First-principles data

Compound  Case  Method  Remark  Result
amorphous HfO2 with 6.7 OH per nm², carrying the product of Ru(tmm)(CO)3 → Ru(tmm)(CO)2* + CO  reaction Ru(tmm)(CO)2* + H2 → RuH(CO)2(tmm·H)* (and then RuC6H8O2 leaves to the gas), 1.19 nm² cell, gas at 10 Pa  transition-state theory on HSE06-D3(BJ)//r2SCAN+rVV10  not checked against measurements; an upper limit; one patch of a glass that a learned potential made  lg(r_net / s⁻¹) per site, competing pathways excluded, T = 150 °C -3.9; lg(r_net / s⁻¹) per site, competing pathways excluded, T = 250 °C -2.4; lg(r_net / s⁻¹) per site, competing pathways excluded, T = 350 °C -1.4; lg(r_net / s⁻¹) per site, competing pathways excluded, T = 450 °C -0.6
a-SiO2 with a surface OH coverage of 4.1 per nm²  reaction [C8H17O3P]H* + MoCl5 → [C8H17O3P]MoCl4* + HCl at a full inhibitor layer of octylphosphonic acid (bound by OctPO3H2 + OH* → PC8H18O3* + H2O; 4.1 per nm²), 1.45 nm² cell, gas at 10 Pa  transition-state theory on HSE06-D3(BJ)//r2SCAN+rVV10  not checked against measurements; a higher saddle may lie on the way; no saddle was found; one patch of a glass that a learned potential made; the products lie above the transition state; the slab has a lower form; with estimated vibrations  lg(r_net / s⁻¹) per site, competing pathways excluded, T = 250 °C -8.8; lg(r_net / s⁻¹) per site, competing pathways excluded, T = 400 °C -6.9; lg(r_net / s⁻¹) per site, competing pathways excluded, T = 550 °C -5.7
pristine Cu(111)  reaction [C6H6N]* + Ta(NMe2)5 → NMe2* + [C6H6N]Ta(NMe2)4 (Ta(NMe2)5 = pentakis(dimethylamido)tantalum) at a full inhibitor layer of aniline (bound by aniline → C6H6N* + ½ H2; 5.4 per nm²), less one molecule per cell,, 1.48 nm² cell, gas at 10 Pa  transition-state theory on r2SCAN+rVV10  not checked against measurements; a surface atom is drawn up, over an unknown barrier; an inhibitor lifts off the surface, over an unknown barrier; from a constrained structure, not a true saddle; the products lie above the transition state; with estimated vibrations  lg(r_net / s⁻¹) per site, competing pathways excluded, T = 150 °C -22.3; lg(r_net / s⁻¹) per site, competing pathways excluded, T = 250 °C -17.6; lg(r_net / s⁻¹) per site, competing pathways excluded, T = 350 °C -14.4
clean TiN (100) facet  reaction C4H3S* + H2 → thiophene + H* at a full inhibitor layer of thiophene (bound by thiophene → C4H3S* + ½ H2; 3.9 per nm²), 1.78 nm² cell, gas at 10 Pa  transition-state theory on r2SCAN+rVV10  this method missed its lab check on layers' densities and losses; other bonds change too  lg(r_net / s⁻¹) per site, competing pathways excluded, T = 150 °C -3.0; lg(r_net / s⁻¹) per site, competing pathways excluded, T = 250 °C -2.0; lg(r_net / s⁻¹) per site, competing pathways excluded, T = 350 °C -1.3; lg(r_net / s⁻¹) per site, competing pathways excluded, T = 450 °C -0.8
bare Ru(0001)  reaction [C12H28NSi]* + HfCl4 → Cl* + [C12H28NSi]HfCl3* at a full inhibitor layer of (dimethylamino)dimethyl(octyl)silane (bound by SiMe2(nOct)(NMe2) → SiC12H28N* + ½ H2; 1.9 per nm²), less one molecule per cell,, 1.57 nm² cell, gas at 10 Pa  transition-state theory on rev-vdW-DF2//r2SCAN+rVV10  not checked against measurements; from a constrained structure, not a true saddle; the product can fall back, so it assumes a further step that takes 1 s; the reference layer relaxed to a lower form; with estimated vibrations  lg(r_net / s⁻¹) per site, competing pathways excluded, T = 150 °C -10.1; lg(r_net / s⁻¹) per site, competing pathways excluded, T = 250 °C -10.7; lg(r_net / s⁻¹) per site, competing pathways excluded, T = 350 °C -11.0
pristine W(110)  reaction [C6H13F3NSi]* + Hf(NMe2)4 → NMe2* + [C6H13F3NSi]Hf(NMe2)3* (Hf(NMe2)4 = tetrakis(dimethylamido)hafnium) at a full inhibitor layer of (dimethylamino)dimethyl(3,3,3-trifluoropropyl)silane (bound by SiMe2(C2H4CF3)(NMe2) → SiC6H13NF3* + CH3*; 1.3 per nm²), 1.48 nm² cell, gas at 10 Pa  transition-state theory on rev-vdW-DF2//r2SCAN+rVV10  not checked against measurements; an unconfirmed saddle; other bonds change too; the reference layer relaxed to a lower form; with estimated vibrations  lg(r_net / s⁻¹) per site, competing pathways excluded, T = 150 °C -25.7; lg(r_net / s⁻¹) per site, competing pathways excluded, T = 250 °C -22.1; lg(r_net / s⁻¹) per site, competing pathways excluded, T = 350 °C -19.6